HSE06 predicts that La on Zr's site next to a vacancy of O in ZrSiO4 (I41/amd) (charge 0, spin 1/2, about Cs symmetry, nucleus: Zr with 7 O at 2.06 to 2.26 Å, 3.17 Å from the atom with the most spin) (remark: this charge is never the stable one; the isotropic part is numerically unsure by about 3 MHz; the isotropic part lacks core polarization) has an isotropic ⁹¹Zr hyperfine coupling a of 4.19 MHz. DD-PBE0 on HSE06 geometries gives a nitrogen-for-oxygen substitution complexed with a titanium-for-zirconium substitution in monoclinic zirconium dioxide (charge +2, spin 1/2, on the O site with 3 Zr at a mean 2.09 Å, about C1 symmetry, nucleus: Zr with 7 O at 2.07 to 2.28 Å, 3.12 Å from the atom with the most spin) (remark: hardly checked against measurements for such a metal; the isotropic part is numerically unsure by about 3 MHz; the isotropic part lacks core polarization) an isotropic ⁹¹Zr hyperfine coupling a of -14.2 MHz. r2SCAN on HSE06 geometries gives a tungsten-for-hafnium substitution in ordered Hf₀.₅Zr₀.₅O₂ (Pc, No. 7) (polar orthorhombic phase, Hf and Zr in alternate (001) planes, charge -1, spin 3/2, about C1 symmetry, nucleus: Zr with 7 O at 2.05 to 2.29 Å, 3.42 Å from the atom with the most spin) (remark: hardly checked against measurements for such a metal; the isotropic part is numerically unsure by about 3 MHz; the isotropic part lacks core polarization; in a test radical the isotropic part was over 25% off the all-electron value) an isotropic ⁹¹Zr hyperfine coupling a of -3.71 MHz. DD-PBE0 on HSE06 geometries gives a zinc-for-aluminum substitution complexed with a zirconium-for-aluminum substitution in w-aluminum nitride (charge +1, spin 1/2, about Cs symmetry, nucleus: Zr with 5 N at 2.03 to 2.93 Å, part of the defect, 4.98 Å from the atom with the most spin) (remark: the isotropic part is numerically unsure by about 3 MHz; the isotropic part lacks core polarization) an isotropic ⁹¹Zr hyperfine coupling a of -9.80 MHz.